DFT results

* (010) RuNi₅ surface (Pmmn, no. 59), 15.0 Å film: HISS net magnetic moment μ 1.10 μ_B/atom
* RuCo4In2Ga (I4mm): BEEF-vdW net magnetic moment μ 0.52 μ_B/atom
* (110) ScHfCuGa surface (F4̄3m, no. 216), 9.2 Å film: PBEsol net magnetic moment μ 0.00 μ_B/atom
* V₂MoWO₁₀ (P4̄, no. 81): WC net magnetic moment μ 0.10 μ_B/atom
* Mg2MnI6 (P-31m): r²SCAN+rVV10 net magnetic moment μ 0.56 μ_B/atom
* (110) Ni₅Ge surface (Cmme, no. 67), 6.0 Å film: BEEF-vdW net magnetic moment μ 0.25 μ_B/atom
* CrCoP (Pnma, no. 62): HSE06 net magnetic moment μ 1.32 μ_B/atom
* CoPtCuAl₅, film with its surfaces parallel to the (110) planes, about 8 Å thick: r2SCAN net magnetic moment μ 0.10 μ_B/atom
* SrCoGe2 (R-3m), (11-20) surface, 4.0 Å film: vdW-DF-cx net magnetic moment μ 0.00 μ_B/atom
* EuC2 (I4/mmm), (100) surface, 9.5 Å film: PBEsol net magnetic moment μ 2.25 μ_B/atom
* (001) FeCo₆Ni₂ surface (Immm, no. 71), 10.5 Å film: r2SCAN net magnetic moment μ 1.75 μ_B/atom
* (001) Cs₄RuO₄ surface (I4/m, no. 87), 8.8 Å film: HSE06 (remark: not the ground state) net magnetic moment μ 0.22 μ_B/atom
* (010) Ga₂V₂O₇ surface (C2/m, no. 12), 8.5 Å film: r2SCAN net magnetic moment μ 0.18 μ_B/atom
* VW₃O₈ (Immm, no. 71): WC net magnetic moment μ 0.08 μ_B/atom
* CaV₂O₅ (Cmcm, no. 63): r²SCAN+D3(BJ) net magnetic moment μ 0.25 μ_B/atom
* IrCo7Ni2 (C2/m), (100) surface, 18.7 Å film: HISS net magnetic moment μ 1.62 μ_B/atom
* Mn₂Ga₂AlIn (Amm2, no. 38): AM05 net magnetic moment μ 0.45 μ_B/atom
* (001) Mg₄VO₅ surface (I4/m, no. 87), 6.4 Å film: PBEsol (remark: not the ground state) net magnetic moment μ 0.30 μ_B/atom
* Na2IrO4 (C2/m), (001) surface, 10.4 Å film: HSE06 net magnetic moment μ 0.14 μ_B/atom
* CoCu₂Al₂ (I4/mmm, no. 139): OFR2 net magnetic moment μ 0.31 μ_B/atom
* FeCuO₃ (R3̄, no. 148): HSE06 (remark: not the ground state) net magnetic moment μ 0.60 μ_B/atom
* (110) Rh₄Co surface (I4/m, no. 87), 8.3 Å film: HISS net magnetic moment μ 1.59 μ_B/atom
* (110) MgMnRhPt surface (F4̄3m, no. 216), 6.5 Å film: r2SCAN net magnetic moment μ 1.15 μ_B/atom
* TiFe2Si (Fm-3m), (110) surface, 4.0 Å film: r2SCAN (remark: doubtful) net magnetic moment μ 0.50 μ_B/atom